Calculated properties

Ta₃N₅ (space group Cmcm, #63), Rh incorporated on the Ta sublattice (Rh_Ta), site 8f (6 × N, mean bond length 2.09 Å) by r2SCAN (remark: this charge state isn't settled) → distance from the Rh atom to its nearest neighbour, N (charge +3) 1.96 Å, displacement of the Rh atom from the lattice site (charge +3) 0.09 Å, distance from the Rh atom to its nearest neighbour, N (charge +2) 1.98 Å, displacement of the Rh atom from the lattice site (charge +2) 0.19 Å, distance from the Rh atom to its nearest neighbour, N (charge -1) 2.00 Å, displacement of the Rh atom from the lattice site (charge -1) 0.09 Å